DFT results

We ran DFT-r2SCAN on La3MgIn2 [P4/mmm] and found that its lightness (L*) is 81, its CIELAB red-green coordinate a* is -4, its b* coordinate in CIELAB colour space is 2 and its C*_ab is 5.

We ran r2SCAN+U on CrFeTeO₆ [P4₂nm] and found that its electron density-of-states effective mass is 2.0 m_0, its effective density of states in the conduction band at 300 K is 7.3e+19 per cm³, its energy distance to the next-lowest conduction band with the same spin orientation is 0.00 eV, its energy offset to the CBM of the other spin channel is 0.83 eV, its m_h is 4.7 m_0 and its m_dh* is 3.3 m_0.

We ran DFT-r2SCAN on Yb2OS2 [P21/c] and found that its Fermi-level DOS including spin-orbit effects is 0.43 per eV per atom.

When MgAu6Zn6 [P6/mmm] is calculated with DFT-r2SCAN, the Fermi-level DOS including spin-orbit effects is 0.27 per eV per atom.

When Mn₉Nb₂Y [C2/m] is calculated with DFT-r2SCAN, the formation energy per atom is -0.01 eV per atom.

We ran r2SCAN+rVV10 on ZnLa₂Se [Cmcm] and found that its main component V_zz of the EFG tensor at Zn is 4.86 ×10²¹ V/m², its Zn quadrupolar asymmetry parameter η_Q is 0.58, its Zn quadrupolar coupling magnitude is 14.3 MHz, its highest ν_NQR(Zn) is 4.07 MHz, its main component V_zz of the EFG tensor at Se is 1.38 ×10²¹ V/m² and its Se quadrupolar asymmetry parameter η_Q is 0.85.

We ran DFT-r2SCAN on TaMg₂Ac₃O₉ [P3̄m1] and found that its CBM effective mass is 0.79 m_0.

We ran DFT-r2SCAN on Zn₃Pt₂Y₃ [P6̄2m] and found that its theoretical density is 8.43 g/cm3.

We ran DFT-r2SCAN on VCr2Si6 [C222] and found that its formation energy per atom is -0.31 eV per atom.

When C₇H₅O₂I [P2₁] is calculated with r2SCAN+rVV10, the calculated E_g^dir is 2.42 eV and the calculated electronic band gap E_g with SOC included is 2.35 eV.

We ran r2SCAN+rVV10 on CsSrCrS4 [P21/m] and found that its volume per atom is 27.3 Å3/atom.

We ran DFT-r2SCAN on K₂YCO₇P [P2₁/m] and found that its average Bader volume per K atom is 19.8 Å3, its average Bader volume per Y atom is 13.2 Å3, its average Bader volume per C atom is 3.5 Å3, its average Bader volume per P atom is 2.9 Å3 and its average Bader volume per O atom is 17.5 Å3.